First-principles data

With RPBE, we obtain for tin at the Σ7 (321)[1̄11] symmetric tilt grain boundary in fcc gold (one solute atom per 0.95 nm²) (remark: the same calculation in r2SCAN missed its lab check) a segregation energy from a substitutional site in bulk Au (negative if bound) (most stable site) of -0.39 eV.